BaAl2HfO6 (#155) by r²SCAN+rVV10 => electron effective mass 0.61 electron masses
Mg4SnSiO8 (F-43m) by DFT (PBEsol) => electron effective mass 0.33 electron masses
willemite-II Si3N4 (I-43d), at 15 GPa by rSCAN => electron effective mass 0.59 electron masses; vs experimental value: Si3N4 (amorphous): electron mass 0.5 m_e (film, approximate value)
Cs3GaP2 (#15) by DFT (PBE) => electron effective mass 0.33 electron masses
Pb2TiSnO6 (Fm-3m) by AM05 => electron effective mass 0.30 electron masses
perovskite potassium magnesium trifluoride by r2SCAN meta-GGA => electron effective mass 0.52 electron masses
Si2As3PO14 (#1), ε_biax = +2% in the (001) plane by RPBE => electron effective mass 0.48 electron masses
antimony tritelluride (#62), ε_[001] = +2.4%, uniaxial by optB88-vdW => electron effective mass 0.22 electron masses
Sr2GaNbN4 (#99) by r2SCAN meta-GGA (remark: doubtful) => electron effective mass 0.37 electron masses
HZO (#7), ε_biax = +1% in the (010) plane by DFT (PBEsol) => electron effective mass 1.91 electron masses
h-boron nitride, (0001) plane strained biaxially by +3%, remaining dimensions unchanged by DFT-LDA => electron effective mass 0.49 electron masses
Ge2SiN4 (#160), ε_biax = +4.5% in the (11-20) plane by DFT (PBEsol) => electron effective mass 0.44 electron masses
KLaZr2O6 (#121), ε_biax = -1.2% in the (001) plane by LAK => electron effective mass 1.25 electron masses
ScLuF6 (P2/m) by LAK (remark: doubtful) => electron effective mass 3.28 electron masses
Mg5S4Te (#87) by DFT (PBEsol) (remark: doubtful) => electron effective mass 0.31 electron masses
P2Se5 (Fdd2), +2.4% biaxial strain in the (100) plane by optB88-vdW (remark: doubtful: the gap is so narrow that the bands may be inverted) => electron effective mass 0.63 electron masses